{"compound": "one adsorbed Ru atom on an Ni(100) substrate", "method": "RPBE", "distance to the nearest Ni atom (at the easiest hop's saddle) [Å]": 2.27, "height above the clean surface's outermost atom (at the easiest hop's saddle) [Å]": 1.74, "Bader charge (at the easiest hop's saddle) [e]": 0.05, "magnitude of its Hirshfeld spin moment (at the easiest hop's saddle) [μB]": 2.47}
{"compound": "Ni adatom on Ni(1 ML)/Ru(0001), pseudomorphic", "method": "DFT-PBEsol", "remark": "the added element's arrangement is assumed", "distance to the nearest Ni atom (at the easiest hop's saddle) [Å]": 2.21, "height above the clean surface's outermost atom (at the easiest hop's saddle) [Å]": 1.57, "Bader charge (at the easiest hop's saddle) [e]": 0.00, "magnitude of its Hirshfeld spin moment (at the easiest hop's saddle) [μB]": 0.80}